First-principles data

pristine wurtzite ZnO(101̄0), reaction ZnCl2(py)* + pyridine(g) → ZnCl2(py)2* (py = pyridine) at a top Zn atom (originally bonded to 3 O), 1.34 nm² supercell | rev-vdW-DF2//r2SCAN+rVV10 (remark: not checked against measurements; a state may be metastable) | energy of reaction for ligand uptake -0.91 eV
bare amorphous Al2O3, reaction AlCl3(CO)* + CO(g) → AlCl3(CO)2* at a top Al atom (originally bonded to 3 O), 1.11 nm² cell | r2SCAN+rVV10 (remark: not checked against measurements; a state may be metastable; one patch of a glass that a learned potential made) | energy of reaction for ligand uptake -0.09 eV
chlorinated m-HfO₂(1̄11) with 9.2 Cl/nm², reaction Hf* + Cl* + iPrOH(g) → Hf(OiPr)* + HCl(g) at a top Hf atom (originally bonded to 4 O and 3 Cl), 1.31 nm² supercell | RPBE//r2SCAN+rVV10 (remark: not checked against measurements; a state may be metastable; includes the strain of a crowded layer; may include a rearrangement of the surface) | energy of reaction for ligand uptake -1.94 eV
(100) facet of HfF₄, reaction Hf(CH3)2* + F* + Al(CH3)3(g) → Hf(CH3)3* + AlF(CH3)2(g) at a top Hf atom (originally bonded to 6 F), 1.52 nm² supercell | RPBE//r2SCAN+rVV10 (remark: not checked against measurements) | energy of reaction for ligand uptake 1.29 eV
amorphous-phase AlF₃, reaction Al* + PMe3(g) → Al(PMe3)* at a top Al atom (originally bonded to 5 F), 1.39 nm² supercell | ωB97M-V//r2SCAN+rVV10 (remark: not checked against measurements; a state may be metastable; one site of one small amorphous model) | energy of reaction for ligand uptake -1.07 eV
bare monoclinic ZrO2(-111), reaction Zr(tfac)* + Htfac(g) → Zr(tfac)2* + H* (on O) (tfac = trifluoroacetylacetonate) at a top Zr atom (originally bonded to 6 O), 1.33 nm² cell | HSE06-D3(BJ)//r2SCAN+rVV10 (remark: not checked against measurements; a state may be metastable; crowded by its periodic images) | energy of reaction for ligand uptake -1.98 eV
β-Ga₂O₃ (010), clean surface, reaction GaCl3(PMe3)* + PMe3(g) → GaCl3(PMe3)2* at a top Ga atom (originally bonded to 3 O), 1.37 nm² supercell | r2SCAN+rVV10 (remark: not checked against measurements; a state may be metastable; the surface is metastable, as it has a lower form) | energy of reaction for ligand uptake -0.65 eV